Within TASK on r2SCAN geometries, Hf-doped α-Ga2O3 (space group R-3c), 1.56% Hf on the Ga sublattice, 6.5×10²⁰ cm⁻³ (neutral dopants in a periodic supercell, undoped r2SCAN lattice parameters, without SOC) (remark: the same calculation in HSE06 missed its lab check) is found to have an electron optical mass parallel to c for the rigid-band host at equal carrier concentration of 0.401 m₀ and a conductivity effective mass perpendicular to c (pristine host, rigid-band model, same electron density) of 0.382 m₀.
nitrogen on the oxygen site near the interface of SiO2 on polar-face Al0.25Ga0.75N (5.5 Å into amorphous SiO2 from interface 2 (N face, (000-1), of Al0.25Ga0.75N), site bonded to 2 Si) was studied in TASK (remark: one site in one model; not converged with the cell's size; the same calculation in HSE06 missed its lab check), where its effective correlation energy U_eff at charge state +1 equals 0.80 eV.
Within ωB97M-V/SMD//B3LYP-D4, the oxidation of Si(OH)-H at its Si-H bond, on an edge of an H-capped ten-atom cage cluster of silicon mimicking the (100) face, by H2O2 with HCl in aqueous solution (3 extra explicit H2O, preassociated etchant at 1 mol/L, multistep oxidation) (remark: this method missed its lab check) is found to have an electronic energy of the exit-channel complex relative to the separated-reactant asymptote of -495.1 kJ/mol.
Within HSE06 on r2SCAN geometries, a Ga atom (neighbours O at 1.85, 1.88, 1.94 and 1.95 Å; H at 1.77 Å; nearest metal Ga at 2.93 Å; 1.77 Å from the defect) at interstitial H (charge -1; as H on metal; nearest metals Ga at 1.8 Å, In at 2.1 Å, In at 2.3 Å, In at 3.0 Å and Ga at 3.3 Å) in amorphous In-Ga oxide (In:Ga = 1:1) (remark: such values missed their lab check; a learned potential made the glass; usually not the lowest form at this charge) is found to have a ⁷¹Ga quadrupolar coupling constant C_Q of 19.1 MHz and a quadrupole asymmetry parameter η of 0.71.
Within optB88-vdW//rev-vdW-DF2, the reaction MoO2(acac)2* → MoO2(acac)* + acac* on Mo(321) (acac: acetylacetonate) (remark: the same calculation in rev-vdW-DF2 missed its lab check; the barrier may be far too high, as the path may not begin at the reactant's lowest pose; no saddle, as the path falls straight to the products) is found to have an energy of the highest point on the proposed path relative to the adsorbed reactant of 0.23 eV and an energy of the highest point on the proposed path relative to the gas-phase reactant of -6.75 eV.
Within DFT-r2SCAN, N on Se's site next to P on Se's site in 2H-WSe2 (P63/mmc) (2H polytype, at the measured lattice, charge 0, C1 symmetry, local vibrational mode: the 4th highest of 7) is found to have an ω_harm of 367 1/cm.
Within DFT-PBEsol, Ge-doped polar orthorhombic Hf0.75Zr0.25O2 (Pca2₁) with Ge on 3.12% of cation sites (zero stress, single Hf23Zr8GeO64 SQS, single domain, axis 1 ∥ long axis, axis 3 ∥ P (fluorite reference)) (remark: not checked against measurements) is found to have a piezo coefficient d33 of -2.1 pm/V, a piezo coefficient d31 of -3.9 pm/V, a piezo coefficient d32 of -2.0 pm/V, a piezo coefficient d15 of -3.9 pm/V, a piezo coefficient d24 of 8.7 pm/V and a film piezoelectric modulus d33,f under substrate clamping, along c of -3.89 pm/V.
Within RPBE//r2SCAN+rVV10, the etch step (*Ge)2(*GeH)Ge(NH2) + HCl(g) → (*Ge)2GeCl(NH2) + *GeH2 (HCl breaking the Ge-Ge dimer bond) on H-terminated Ge(100)-(2×1) (one H per dimer atom) (cell area 1.28 nm²) (remark: r2SCAN+rVV10 missed its lab check on barriers; a higher saddle may lie on the way) is found to have a TS energy relative to isolated reactants of 1.24 eV and an energy barrier for the reverse reaction of 1.24 eV.
Within G0W0@ωB97X-D3(BJ)//ωB97X-D3(BJ), gaseous GeH3Et (name: ethylgermane) is found to have an electron binding energy of occupied level 7, numbered downward from the highest with degenerate levels taken together of 18.0 eV.
Within LAK on r2SCAN geometries, an O atom (bonded to 1 In and 2 Ga; 3.23 Å from the defect) at an O vacancy holding one H (charge +1; as H on metal; the missing O was bonded to 1 In, 1 Ga and 1 Zn; nearest metals Ga at 1.8 Å, Zn at 2.3 Å, In at 2.6 Å, Ga at 3.2 Å and Zn at 3.3 Å) in amorphous multicomponent oxide with In, Ga and Zn cations in a mole ratio of 1:2:1 (remark: such values missed their lab check; a learned potential made the glass) is found to have a NQCC C_Q for ¹⁷O of 5.70 MHz.
Within rev-vdW-DF2, Ru(CH3)Cl3/RuAl(110) with mixed Al/Ru termination (remark: this method missed its lab check) is found to have a formation energy relative to Ru(s), CH4(g), HCl(g) and H2(g) of -2.44 eV.
gaseous Y(EtCp)2 (name: bis(ethylcyclopentadienyl)yttrium) was studied in G0W0@ωB97X-D3(BJ)//ωB97X-D3(BJ) (remark: not checked against measurements), where its electron binding energy of occupied level 1, numbered downward from the highest with degenerate levels taken together equals 4.7 eV, its electron binding energy of occupied level 2, numbered downward from the highest with degenerate levels taken together equals 8.3 eV, its electron binding energy of occupied level 3, numbered downward from the highest with degenerate levels taken together equals 8.5 eV, its electron binding energy of occupied level 4, numbered downward from the highest with degenerate levels taken together equals 8.8 eV, its electron binding energy of occupied level 5, numbered downward from the highest with degenerate levels taken together equals 12.1 eV and its electron binding energy of occupied level 6, numbered downward from the highest with degenerate levels taken together equals 12.3 eV.